Q: What does PBEsol on HSE06 geometries give for the point defect Tc_In in bixbyite indium sesquioxide (charge +1, spin 3/2, on the In site with 6 O at a mean 2.18 Å, about S6 symmetry, nucleus: Tc with 6 O at 2.04 Å, part of the defect and with the most spin) (remark: not checked against measurements)?
A: The quadrupole coupling eQVzz/h of ⁹⁹Tc is -17.5 MHz.

Q: What does r2SCAN on HSE06 geometries give for Tc on Ge's site in rutile GeO2 in P42/mnm (charge -1, spin 1, about D2h symmetry, nucleus: Tc with 6 O at 2.00 to 2.01 Å, part of the defect and with the most spin) (remark: not checked against measurements)?
A: The quadrupole coupling eQVzz/h of ⁹⁹Tc is -48.1 MHz.

Task: estimate the PBEsol on HSE06 geometries result for the point defect Tc_Ti in rutile titania (charge +1, spin 1, about C2 symmetry, nucleus: Tc with 6 O at 1.85 to 2.04 Å, part of the defect and with the most spin) (remark: not checked against measurements).
Answer: quadrupole coupling eQVzz/h of ⁹⁹Tc 24.6 MHz